DFT results

DFT-PBEsol run on ZnGeO₃ ilmenite, under biaxial strain of +2.4% in the (0001) plane finished: ε(0) = 17.3